Calculated properties

compound  symmetry  case  method  cell volume per atom [Å³/atom]
RbCdClI2  P4/mmm, tetragonal  under 4 GPa  MACE-MPA-0+D3(BJ) (machine-learned potential)  33